BaB4S7 in Pmn2_1, orthorhombic, (010) surface plane by r²SCAN => valence band maximum below the vacuum level 5.1 eV
Hf4ScN5 in I4/m, tetragonal by r²SCAN => net spin moment 0.0 μB/atom
CdCs2S2 in Ibam, orthorhombic by HSE => calculated energy gap 3.4 eV
InNd2Te in Cmcm, orthorhombic, (010) surface plane by r2SCAN+rVV10 => E_vac − E_F 3.5 eV
Ti2Si in P-62m, hexagonal, (11-21) surface plane by the study of adsorption in BEEF-vdW (on RPBE's structures) => standard deviation of the oxygen adsorption energy over the BEEF-vdW ensemble 0.32 eV
antiperovskite Sr3PbO in Pm-3m, (100) surface by r²SCAN => E_surf 0.8 J m-2
AlOs3V2 in P-3m1, trigonal by r²SCAN => G 157 GPa, modulus of elasticity in tension 400 GPa
OsTi5Mg4O16 in P1, triclinic by r²SCAN => net spin moment 0.0 μB/atom
Al3Ba3N5 in P-1, triclinic, neutral vacant Al site, aluminum-rich environment by r²SCAN => defect formation energy 6.1 eV
Heusler MgNi2In in Fm-3m by GGA-PBEsol => crystallographic density D_x 7.52 g/cm3, energy above the lowest-energy combination of other phases 14 meV atom⁻¹, D(E_F) 0.57 per eV per atom
CdZrAs2O8 in C2/m, monoclinic by r2SCAN+rVV10, averaged at 300 K => avg. m_h* 3.10 m₀
beta-Ta in P4_2/mnm, tetragonal, (201) surface plane by r²SCAN => E_surf 2.8 J m-2; vs experiment: Ta (bcc, Im-3m): mean surface energy = 2.9 J/m² (value for 0 K)
PdB12S11O54 in P1, triclinic by r2SCAN+rVV10 => net spin moment 0.0 μB/atom
AlYTeO6 in P312, trigonal by r²SCAN => heat of formation -2.6 eV per atom
ZrHf3O8 in P-1, triclinic by r²SCAN => G 100 GPa, modulus of elasticity in tension 258 GPa
Fe6ScGe6 in P6/mmm, hexagonal, (10-11) surface plane by r²SCAN => E_vac − E_F 4.6 eV
InSb2Te4 in R-3m, rhombohedral by r2SCAN+rVV10 => atomic volume 32 A^3/atom
Na2SnO6H6 in R-3, rhombohedral by HSE => calculated smallest direct band-gap energy E_g,dir 5.62 eV
Rh3Ni in I4/mmm, tetragonal, elements: metals by GGA-PBEsol => minimum swap energy ΔE_swap over pairs of unlike atoms -0.02 eV
L12 PdCu3 in Pm-3m, (221) surface by r²SCAN => E_surf 1.7 J m-2
SnFeRh2 in I4/mmm, tetragonal by r²SCAN => net spin moment 1.0 μB/atom; vs experiment: saturation moment per atom = 0.925 μB (tetragonally distorted Heusler, 4.2 K)
ZnNd3O in Cmcm, orthorhombic, (001) surface plane by r2SCAN+rVV10 => E_vac − E_F 2.7 eV
Na3PO4 in Pmn2_1, orthorhombic by r²SCAN => atomic volume 13 A^3/atom
Ta6Mg4O19 in I23, cubic by HSE => calculated energy gap 4.5 eV
Ba2LuSbO6 in Fm-3m by an estimate of Ce³⁺'s light (r2SCAN+U ΔSCF and a learned potential's force constants, scaled to measurement) => estimated Ce³⁺ 5d→4f emission energy 3.00 eV
Ba2Sb2O7 in Imma, orthorhombic by r²SCAN => crystallographic density D_x 6.42 g/cm3, energy above the lowest-energy combination of other phases 19 meV atom⁻¹, cohesive energy of the solid 4.88 eV per atom
siliceous ferrierite (SiO2) in Immm, orthorhombic by HSE => calculated energy gap 7.5 eV; vs experiment: SiO2 (amorphous): band gap = 8.9 eV (approximate)
AlInCu2S4 in I-4, tetragonal by r2SCAN+rVV10 => heat of formation -0.8 eV per atom
Au2Se3O10 in Cmc2_1, orthorhombic, Ru atom occupying a Se lattice site by the study of a defect (r2SCAN+rVV10, against HSE06's band edges) => defect formation energy at mid-gap under the most favorable growth conditions 0.77 eV
NaCd4As3 in R-3m by r²SCAN => net spin moment 0.0 μB/atom
GaFe7 in Im-3m, cubic by r²SCAN => net spin moment 2.2 μB/atom
VBa3O5 in P4/ncc, tetragonal by r2SCAN+U (remark: the magnetic order is undecided) => net spin moment 0.0 μB/atom